ZrO2 on Al2O3 (both amorphous), O atom (bonded to 2 Zr at 1.97 to 2.00 Å with an angle of 144°; 6.2 Å from the defect's centre; 5.1 Å into the amorphous ZrO2 from the interface) at an O vacancy (charge 0; 1.7 Å into the amorphous ZrO2 from the interface) in a stack | r²SCAN ΔSCF on HSE06 geometries (remark: atoms' shifts narrowly missed their lab check; one small model of the interface) | change in the same atom's O 1s binding energy on introducing the defect: 0.00 eV
Σ33 (225)[1-10] symmetric tilt grain boundary in rock-salt MgO | HSE06 (remark: from thin grains and few k-points, so it can be tenths of an eV off; the two grains' band edges are offset, which narrows the gap) | calculated energy gap E_g: 4.41 eV | highest occupied level relative to the bulk valence band maximum: 0.49 eV | lowest unoccupied state relative to the bulk CB minimum: -1.60 eV
gaseous Ru(EtCp)2 | PBE0-D3(BJ) | shortest Ru-C bond in the coordination sphere of the central atom: 2.169 Å | longest Ru-C bond length, centre to ligand: 2.181 Å | partial charge on the central Ru from IAO population analysis: 0.57 e | Q_Bader of the central Ru: 0.61 e
HfZrO4 (Pc), Ti on Hf's site, polar orthorhombic phase, Hf and Zr in alternate (001) planes, charge -1, spin 1/2, about C1 symmetry, nucleus: Zr with 7 O at 2.05 to 2.25 Å, 3.42 Å from the atom with the most spin | DD-PBE0 on HSE06 geometries (remark: not checked against measurements) | ⁹¹Zr quadrupole coupling constant C_Q: -15.8 MHz
reaction O2* → 2 O* on Al-terminated RuAl(100) precovered with 16.7 O per nm², simulation cell of 1.07 nm² in the surface plane | RPBE//rev-vdW-DF2 (remark: the surface itself rearranges; the layer rearranges into a lower form than its reference; it may split as it lands; the layer has a lower arrangement that the search missed; the barrier may be too high, as the path starts above the reactants' lowest state; counts from the reactant's rearranged layer; the top may be too high, as its layer is in a higher form than the reactant's; no saddle was found on the path) | peak energy of the proposed reaction pathway with respect to the adsorbed reactant: 0.23 eV
Hf0.5Zr0.5O2:Sn (Pca2₁, Sn on 6.25% of cation sites), 0 GPa, Hf15Zr15Sn2O64 quasirandom supercell, single configuration, single domain, 1-axis on the long axis, 3-axis on the polarization vector as defined from cubic fluorite | LDA (remark: not checked against measurements) | d33: -3.2 pm/V | d31: -2.2 pm/V | d32: -2.0 pm/V | d15: -2.4 pm/V | d24: 7.3 pm/V | effective thin-film piezoelectric constant d33,f, clamped in plane, along c: -4.60 pm/V
hexagonal SiC (P63mc), germanium occupying the carbon site at a fault with the (4,1) stacking sequence on the (0001) plane, 4H, Zhdanov sequence towards the Si face, q = 0 | r²SCAN (VASP) (remark: not checked against measurements) | stacking-fault segregation energy (site closest to the fault plane, bulk h-site reference, negative if favorable): 0.019 eV | E_seg (lowest-energy site near the SF vs. bulk h site, negative = bound): -0.017 eV
SiMe3(OMe) adsorbed on Ru(0001), with a full layer of H in fcc hollows, 0.99 intact molecules per nm² | r²SCAN+rVV10 | smallest interatomic distance between non-bonded adsorbate H and surface Ru atoms: 3.00 Å
amorphous phase of In-Ga-Zn-O with 2:2:1 cation stoichiometry, H atom (neighbours In at 1.98 Å (which has 4 O), Ga at 2.11 Å (4 O), In at 2.17 Å (6 O); nearest O at 2.36 and 2.41 Å) at interstitial H (charge -1; as H on metal; nearest metals In at 2.0 Å, Ga at 2.1 Å, In at 2.2 Å, Ga at 2.6 Å and Ga at 3.0 Å) | LAK on r²SCAN geometries (remark: such values missed their lab check, which had only other elements; a learned potential made the glass; usually not the lowest form at this charge; the sign means little, as η is near 1) | ²H quadrupole coupling C_Q (eQV_zz/h): 0.014 MHz | EFG asymmetry parameter η: 0.91
gas-phase dissociation ScCl2(SMe) → ScCl2 + SMe | B2GP-PLYP-D3(BJ)//ωB97X-D3(BJ) (remark: not checked against measurements) | BDE at 0 K: 3.88 eV
pristine Mo(110), reaction C3H7Si* → C3H7* + Si* at a full inhibitor layer of trichloro(propyl)silane (bound by Si(nPr)Cl3 → SiC3H7* + 3 Cl*; 2.0 per nm²), lateral cell area: 1.54 nm² | rev-vdW-DF2//r²SCAN+rVV10 (remark: r2SCAN+rVV10 missed its lab check on layers' densities and losses; other bonds change too) | energy barrier: 1.82 eV
amorphous In-Ga-Zn oxide (In:Ga:Zn = 3:1:2), In atom (bonded to 6 O; 3.72 Å from the defect) at interstitial H (charge +1; as a hydroxyl; nearest metals Ga at 2.4 Å, In at 2.6 Å, In at 2.6 Å, Zn at 2.7 Å and In at 2.8 Å) | r2SCAN (remark: such values missed their lab check, which had only other elements; a learned potential made the glass) | ¹¹⁵In NMR quadrupolar coupling parameter C_Q: 260 MHz | EFG asymmetry parameter η: 0.34
ZrO2(-111) (monoclinic, hydroxylated, bridging OH at 4.5 nm⁻²), reacted BuSH (split into C4H9S (on Zr) and H (on O)), surface coverage 0.75 nm⁻² | r²SCAN on r²SCAN+rVV10 geometries (remark: other products may be lower) | change in vacuum level on adsorption (after minus before): 0.10 eV
OH-terminated α-cristobalite SiO2(101) bearing 4.9 single Si–OH groups per square nanometer, Si atom (in C3H11HfO3Si; bonded to O and 3 C) of the adsorbed product of the step Hf-O-H* + SiMe3(NMe2) → Hf-O-SiMe3* + HNMe2 (earlier: HfCl4 binds at O-H and loses Cl as HCl, then H2O replaces the grafted group's Cl with OH, releasing HCl (three times)), surface coverage 0.61 nm⁻² | r²SCAN ΔSCF on r²SCAN+rVV10 geometries (remark: its lab check passed, but had no case like this; the product may have lower forms) | Si 2p3/2 binding energy (referenced to the vacuum level of the adsorbate-free surface, calibrated to one measured line): 106.13 eV | Si 2p3/2 CLS relative to the substrate component: -2.52 eV | Si 2p3/2 BE shift from the substrate line (initial-state part only): -2.15 eV | ΔBE_final(Si 2p3/2) vs. substrate peak: -0.37 eV
gaseous Al(dmae), name: (2-dimethylaminoethoxo)aluminium | binary-encounter-Bethe (BEB) theory on Hartree-Fock orbitals with an ωB97M-V threshold (remark: not checked against measurements) | total ionisation cross section σ_ion for 8 eV electrons: 0.360 Å² | total ionisation cross section σ_ion for 10 eV electrons: 1.30 Å² | total ionisation cross section σ_ion for 12 eV electrons: 2.13 Å² | total ionisation cross section σ_ion for 15 eV electrons: 3.65 Å² | total ionisation cross section σ_ion for 20 eV electrons: 6.85 Å² | total ionisation cross section σ_ion for 30 eV electrons: 11.8 Å²
Cr–La pair (neutral atoms, isolated), lowest electronic state found, relative to the separated-atom limit | scalar-relativistic ωB97M-V (remark: not checked against measurements) | interatomic potential energy U(r) at r = 1.3 Å: 34.73 eV | interatomic potential energy U(r) at r = 1.4 Å: 21.06 eV | interatomic potential energy U(r) at r = 1.5 Å: 12.42 eV | interatomic potential energy U(r) at r = 1.6 Å: 7.020 eV | interatomic potential energy U(r) at r = 1.8 Å: 1.354 eV | interatomic potential energy U(r) at r = 2 Å: -0.336 eV
isolated Ni_ad on Cl:Si(100)-(2×1) (one Si–Cl bond per dimer atom) | r²SCAN+rVV10 (remark: this method missed its lab check on metal adatoms; it lies within the top layers, so is no ordinary adatom) | E_ads (vs. isolated atom, negative = bound): -4.190 eV
O-site N in amorphous In-Ga mixed oxide ([In]:[Ga] = 1:1), on a threefold-coordinated O site with Ga (1.84, 1.85 Å) and In (2.18 Å) neighbors in the pristine host | r2SCAN (remark: a learned potential made the glass; not checked against measurements, and a related check on crystals missed; one site in one model) | reaction energy for filling the oxygen vacancy with ½N2 (charge state 0 → -1, Fermi level at the CBM, negative if favorable): 0.07 eV | reaction energy for filling the oxygen vacancy with ½N2 (charge state +2 → -1, Fermi level at the CBM, negative if favorable): -0.24 eV
gas-phase reaction GaEt3 → GaEt2 + Et | a collision-limit estimate on ωB97M(2)//PBE0-D3(BJ) (remark: not checked against measurements) | upper bound on log10(k∞/s⁻¹) at 200 °C: -13.0 | upper bound on log10(k∞/s⁻¹) at 300 °C: -7.2 | upper bound on log10(k∞/s⁻¹) at 400 °C: -3.2
the reaction CH4* → CH3* + H* on Ir(111) precovered with 5.8 CH3C per nm², 1.03 nm² cell | rev-vdW-DF2 (remark: this method missed its lab check on clean surfaces' barriers) | activation barrier relative to the adsorbed reactant: 0.96 eV | reverse barrier referenced to the products adsorbed separately: 0.81 eV | transition-state energy relative to the gas-phase reactant: 0.74 eV | difference in gas-referenced transition-state energy between the covered and clean surfaces (covered − clean): 0.30 eV
amorphous Al2O3 with 7.2 OH per nm², reaction O-[C2H5]* + MoCl5 → O-MoCl4* + [C2H5]Cl at a full inhibitor layer of iodoethane (bound by EtI + H* → C2H5* + HI; 4.5 per nm²), less one molecule per cell,, 1.11 nm² cell | HSE06-D3(BJ)//r²SCAN+rVV10 (remark: not checked against measurements; one patch of a glass that a learned potential made; the slab has a lower form) | transition-state energy referenced to the reactants at infinite separation: 0.32 eV | activation energy from the adsorbed state: 1.16 eV | ΔE_r for forming the adsorbed products from the non-interacting reactants: -2.32 eV | energy of the separated products relative to the separated reactants: -2.10 eV
MoOCl2 adsorbed on Mo/Si-terminated tetragonal MoSi2(110) | optB88-vdW//rev-vdW-DF2 (remark: the same calculation in rev-vdW-DF2 missed its lab check) | adsorption energy, with more negative values meaning stronger binding: -4.56 eV | formation energy referenced to solid Mo and gas-phase HCl, H2O and H2: -3.79 eV
interfacial Bi in the Cu(111)/N-TiN(111) coincidence interface (N-terminated TiN), area per solute 0.66 nm², supercell with 4:3 surface cells, rotation angle 30°, in-plane strains in TiN of -2.4% and -2.4% | r2SCAN (remark: not checked against measurements; an idealized interface, with no sites tried inside the TiN) | E_seg at the most favorable segregation site, relative to a substitutional site in bulk Cu (negative if bound): 0.19 eV
amorphous H12Si108 (a-Si:H, 10 at.% H), reaction Si-Si + H2 → Si-H + H-Si of one molecule with one Si-Si bond, one Si–Si bond (2.34 Å) chosen for a low-lying TS, with 4 Si around the attacked atom and 4 Si around the leaving atom, whose other bonds lie at 93°, 104° and 139° to it | r²SCAN on r²SCAN+rVV10 geometries (remark: barely checked against measurements; a learned potential made the glass; other bonds change too; some cells of the glass have a lower form; probably about 0.2 eV too low, to judge by coupled cluster on molecules; the highest of 3 saddles) | saddle-point energy (isolated molecule + pristine glass taken as zero): 0.94 eV